First-principles data

* YTaO4 (yttrium tantalate) [P-4m2]: LDA (VWN) hole conductivity effective mass (directional harmonic mean) 1.327 m_e
* AgK2I3 [P-3m1]: PBEsol (remark: doubtful) hole conductivity effective mass (directional harmonic mean) 1.085 m_e
* HfZrS4, sheet, +1.6% uniaxial strain along a shortest lattice vector: LDA hole conductivity effective mass (directional harmonic mean) 0.237 m_e
* zinc-blende aluminum antimonide, +2% biaxial strain in the (111) plane: PBEsol hole conductivity effective mass (directional harmonic mean) 0.165 m_e, E(ε) − E(0) 8.046 meV per atom, average in-plane normal stress (+ tensile, − compressive) 2.167 GPa [experiment: unstrained AlSb (F-43m): hole mass = 0.4 m_e]
* ordered GaP0.2As0.8 [R3m], +1.5% biaxial strain in the (0001) plane: PBEsol hole conductivity effective mass (directional harmonic mean) 0.091 m_e, E(ε) − E(0) 4.814 meV per atom, average in-plane normal stress (+ tensile, − compressive) 2.369 GPa
* Sc3C2I [P-3m1]: r2SCAN hole conductivity effective mass (directional harmonic mean) 0.396 m_e
* BaSrTi2O6 (BST50) [P4mm], -1.5% biaxial strain in the (001) plane: PBEsol (remark: doubtful) hole conductivity effective mass (directional harmonic mean) 1.253 m_e
* Al4CdZnO8 [F-43m]: LDA (remark: doubtful) hole conductivity effective mass (directional harmonic mean) 0.899 m_e